Simulation summary

According to DFT (LDA), vacancy-compensated Y-doped Pca2₁ HfO2, Y on 12.5% of cation sites and vacancies on 3.12% of O sites (one Hf28Y4O62 quasi-random supercell as a single-domain (001) film, equibiaxial strain of -2%, Voigt axes set with 1 on the long axis and 3 on the polarization vector counted from the fluorite structure) (remark: not checked against measurements) has an elastic stiffness constant C44 of 75 GPa, an elastic stiffness constant C55 of 77 GPa and an elastic stiffness constant C66 of 112 GPa.
At the r2SCAN+rVV10 level, Gd,Ti-codoped polar orthorhombic (Pca2_1) Hf0.5Zr0.5O2 with Gd on 6.25% and Ti on 3.12% of the cation sites and compensating vacancies on 1.56% of the O sites (cell and ions relaxed to zero stress, single Zr15Hf14Gd2TiO63 SQS cell, single-domain state, 1 along the long axis, 3 along P measured from the fluorite phase) (remark: not checked against measurements) shows an elastic stiffness constant C44 of 82 GPa, an elastic stiffness constant C55 of 77 GPa and an elastic stiffness constant C66 of 116 GPa.